First-principles data

r2SCAN+rVV10 predicts that the TiW(100) [bcc (100)]/B4C(010) interface has a shortest nearest-neighbor distance across the interface of 2.09 Å and an interfacial dipole shift of -0.83 eV.
DFT-r2SCAN predicts that trigonal Ca2MgAu6 in No. 164 has an electric field gradient V_zz at Au of -13.7 ×10²¹ V/m², an Au-site field-gradient asymmetry parameter of 0.15, a modulus of the gold nuclear quadrupole coupling e²Qq/h of 181 MHz and a maximum gold nuclear quadrupole resonance (NQR) frequency of 90.9 MHz.
DFT-r2SCAN gives monoclinic La3FeAu in No. 12 an electric field gradient V_zz at Au of -22.5 ×10²¹ V/m², an Au-site field-gradient asymmetry parameter of 0.29, a modulus of the gold nuclear quadrupole coupling e²Qq/h of 298 MHz and a maximum gold nuclear quadrupole resonance (NQR) frequency of 151 MHz.
r2SCAN+rVV10 predicts that tetragonal SrCuBiSb in No. 129 has a visible transmittance T_vis at a film thickness of 10 nm of 59 %.
DFT-r2SCAN predicts that 14H-SiC in P3m1 (remark: signs depend on the cell's orientation) has an electro-optical coefficient r33 of -0.34 pm/V, an electro-optical coefficient r13 of 0.30 pm/V and an electro-optical coefficient r51 of 0.29 pm/V.
r2SCAN+rVV10 predicts that Pt3Au3Te8 in R-3m has an electric field gradient V_zz at Pt of -9.05 ×10²¹ V/m² and a Pt-site field-gradient asymmetry parameter of 0.40.
r2SCAN + SOC predicts that tetragonal Sr2CoPdN in No. 123 has a magnetocrystalline anisotropy constant of -0.75 MJ/m³ and an E_MAE of -0.48 meV per magnetic atom.
HSE06 + SOC gives p-type conduction in monoclinic BiSb3Te6 in No. 8 a thermopower S with 1e+21 carriers/cm³ at 300 K of 25 μV/K.
r2SCAN+rVV10 gives orthorhombic AuAlTe2 in No. 49 an electric field gradient V_zz at Au of -43.6 ×10²¹ V/m², an Au-site field-gradient asymmetry parameter of 0.24, a modulus of the gold nuclear quadrupole coupling e²Qq/h of 577 MHz and a maximum gold nuclear quadrupole resonance (NQR) frequency of 291 MHz.
DFT-r2SCAN gives K2Cu2NpS4 in C2/m a Np 5f-band center vs. VBM (occupied states) of -1.21 eV, a number of electrons in occupied 3p states per S atom of 4.8 and a S 3p-band center vs. VBM (occupied states) of -3.34 eV.
DFT-HSE06 gives Ni3CrS4 in P-43m a magnitude of the largest Cr magnetic moment within atomic spheres of 1.57 Bohr magnetons, a magnitude of the largest Ni magnetic moment within atomic spheres of 1.13 Bohr magnetons and a magnitude of the largest S magnetic moment within atomic spheres of 0.12 Bohr magnetons.
r2SCAN+rVV10 predicts that rhombohedral CdSnAsP in No. 160 has a 298 K rms displacement ⟨u_c²⟩^(1/2) of cadmium atoms of 0.138 Å, a 298 K rms displacement ⟨u_⊥c²⟩^(1/2) of cadmium atoms of 0.141 Å, a 298 K rms displacement ⟨u_c²⟩^(1/2) of tin atoms of 0.119 Å, a 298 K rms displacement ⟨u_⊥c²⟩^(1/2) of tin atoms of 0.108 Å, a 298 K rms displacement ⟨u_c²⟩^(1/2) of arsenic atoms of 0.108 Å and a 298 K rms displacement ⟨u_⊥c²⟩^(1/2) of arsenic atoms of 0.110 Å.